Task: estimate the r²SCAN ΔSCF on r²SCAN+rVV10 geometries result for a surface Co atom (bonded to H and 9 Co, and to C of the adsorbate; level with the adsorbate-free surface's top heavy atom; one of 2 alike) beside intact adsorbed MgCp2 on bare Co(0001) (coverage 1.19 per nm²) (remark: its lab check passed, but had no case like this; partly dissociated, with a bond stretched by over 18%; its calibration, in a metal, may not carry over; at best metastable, as a reacted form is lower; about the mean of a spin-split line).
Answer: Co 2p3/2 core-level binding energy relative to E$_{F}$ (calibrated against one experimental peak) 778.30 eV